DFT results

- Al$_{2}$AsP (space group P3m1, no. 156): GLLB-SC calculated minimum direct band gap 3.271 eV
- TiZrSrBaO$_{6}$ (space group F$\bar{4}$3m, no. 216): HSE06 calculated minimum direct band gap 3.897 eV